DFT results

compound & case & method & remark & segregation energy from a substitutional site in bulk Rh (negative if bound) [eV] \\
\hline
sigma-5 (210)[001] symmetric tilt grain boundary in fcc Rh with Ni impurity & on a Rh site at a distance of 3.6 Å from the grain boundary plane, 1 solute atom per 0.81 nm² of boundary & r²SCAN & this method missed its lab check & -0.09 \\